r2SCAN+rVV10 gives the band of the O-H stretch of hydrogen-bonded OH bonded to Si (one mode per cell) at the reacting site before the step O-H* + (O)2HfCl2* → (O)3HfCl* + HCl (earlier: HfCl4 binds at O-H and loses Cl as HCl, then the grafted group loses Cl as HCl to another O-H) on amorphous SiO2 slab bearing 4.1 OH per square nanometer of surface (1.5 nm² per periodic cell) (remark: such values missed their lab check in r2SCAN+rVV10; one small patch, and a learned potential made the glass; rough for a hydrogen-bonded group) a Morse-corrected vibrational frequency of 3385 1/cm.

r2SCAN+rVV10 predicts that the band of the antisymmetric N-H stretch of hydrogen-bonded NH2 bonded to Si (one mode per cell) at the reacting site after the step N-H* + MoF6 → N-MoF5* + HF on β-Si3N4(0001) with 6.0 NH2 and 6.0 NH per nm² (1.5 nm² cell) (remark: such values missed their lab check in r2SCAN+rVV10; the product may have lower forms; rough for a hydrogen-bonded group) has a Morse-corrected vibrational frequency of 3417 1/cm.